First-principles data

| Crystal | Space group | Case | Theory | Remark | Formation energy per atom [eV atom⁻¹] |
|---|---|---|---|---|---|
| RbK5AsBi | P-6m2 | - | MACE-MPA-0 (machine-learned potential) | - | -0.31 |
| InAuTe2 | I-42m | - | r²SCAN+SOC | - | -0.32 |
| Cu2Pd5NiPt4 | I4/mmm | - | MACE-MPA-0 (machine-learned potential) | - | -0.07 |
| BaGeTe3 | P-1 | - | r2SCAN meta-GGA | doubtful: it relaxed to a cell whose proportions differ from the given one's by over 8% | -0.84 |
| Cd2Cs2SPo2 | C2/m | - | r²SCAN+rVV10 | doubtful: it includes the strain energy of another functional's geometry | -0.91 |
| InPt3 | I4/mmm | - | PET-OMat-S (machine-learned potential) | - | -0.30 |
| InK4Br5 | I4/m | - | PET-OMAD-S (machine-learned potential) | - | -1.61 |
| Cs4HBr3 | Cmmm | - | MS2 | doubtful: it includes the strain energy of another functional's geometry | -1.51 |
| InTi3 | I4/mmm | - | MACE-MPA-0 (machine-learned potential) | - | -0.13 |
| PtSrO3 | R-3 | - | HSE06 hybrid DFT | doubtful: it includes the strain energy of another functional's geometry | -1.47 |
| SrAlNbO5 | C2/c | - | DFT (PBEsol) | - | -3.00 |
| ordered Hg0.5Zn0.5S0.5Te0.25Se0.25 | Cm | - | PET-MAD-S 1.6+D3(BJ) (machine-learned potential) | - | -0.50 |
| CuRhYLa | F-43m | - | HSE06 hybrid DFT | doubtful: it includes the strain energy of another functional's geometry | -0.54 |
| Tl2TeCl4IBr | I4 | - | DFT-LDA | doubtful: it includes the strain energy of another functional's geometry | -0.84 |
| Nb2NiAs | P21/m | - | SevenNet-0 (machine-learned potential) | - | -0.47 |
| NiPt4La | P6/mmm | - | r2SCAN meta-GGA | - | -0.78 |
| RuB | I41md | - | WC | doubtful: it includes the strain energy of another functional's geometry | -0.30 |
| SnNbY | P4/nmm | - | r2SCAN meta-GGA | - | -0.54 |
| CuRb5Sb2 | R-3m | - | AM05 | - | -0.36 |
| Zn2Ge2SbP3 | C2 | - | AM05 | doubtful: it includes the strain energy of another functional's geometry | -0.11 |
| TaMo2Si6 | C2/m | - | r2SCAN meta-GGA | - | -0.41 |
| Al2Cu2PtPd3 | Fmm2 | - | DFT (PBEsol) | - | -0.64 |
| AgRh3Sr2Sb4 | P-4m2 | - | mBEEF | doubtful: it includes the strain energy of another functional's geometry | -0.77 |
| PdAsS | P213 | - | DFT-LDA | doubtful: it includes the strain energy of another functional's geometry | -0.47 |
| Al3Ir | Pnma | - | HSE06 hybrid DFT | doubtful: it includes the strain energy of another functional's geometry | -0.81 |
| ReMo2SSe5 | Cm | freestanding sheet, 1 ML | PET-OMat-S (machine-learned potential) | doubtful: it includes the strain energy of another functional's geometry | -0.56 |
| ordered Si0.5Ge0.5C2N4 | P-43m | - | DFT (PBEsol) | doubtful: two programs disagree under PBEsol | -0.03 |
| MoTa3 | Immm | - | DFT (PBEsol) | - | -0.10 |
| CoGe | Pnma | - | r2SCAN meta-GGA | - | -0.06 |
| Sn2PdRuTa2 | I-42d | - | DFT (PBEsol) | - | -0.27 |
| Bi3InS2SeTe3 | Imm2 | - | SOGGA | doubtful: it includes the strain energy of another functional's geometry | -0.09 |
| MgCo2Sc | Cmcm | - | HSE06 hybrid DFT | - | 0.13 |